Calculated properties

According to r2SCAN, an O atom (bonded to 3 In and 1 Ga; 2.95 Å from the defect) at interstitial H (charge +1; as a hydroxyl; nearest metals Ga at 2.3 Å, In at 2.5 Å, Ga at 2.5 Å, Zn at 2.6 Å and Ga at 2.7 Å) in a-InGaZnO$_{4}$ (cooling rate 270 K/ps) (remark: such values missed their lab check; a learned potential made the glass) has a ¹⁷O quadrupolar coupling constant C_Q of -2.40 MHz and a quadrupolar asymmetry of 0.67.